Simulation summary

1. interstitial carbon near the 4H-SiC(1-100)/SiO2 interface, 1.1 Å into amorphous SiO2 from interface 1, bonded to 1 C + 1 O at charge +2 and to 1 O + 2 Si at charge -2: hybrid DFT (HSE06) (remark: one site in one model; includes a wider rearrangement of the stack; its rebonding leaves an atom further out short of a bond; the defect moves or rebonds away from this site; its depth differs with its charge; this method missed its lab check) +2/+1 CTL referenced to the 4H-SiC VBM 0.96 eV, +1/0 CTL referenced to the 4H-SiC VBM 1.62 eV, (+1/0) level below EC of 4H-SiC 1.51 eV
2. a Si vacancy near the interface of Al2O3 on 4H-SiC(0001), 5.9 Å into the 4H-SiC from interface 1, the Si face, (0001), of 4H-SiC against Al2O3, at a site bonded to 4 C: DFT (r2SCAN) (remark: one site in one model; a metastable level in HSE06; the defect moves or rebonds away from this site; the same calculation in HSE06 missed its lab check) +1/-1 CTL referenced to the 4H-SiC VBM 1.43 eV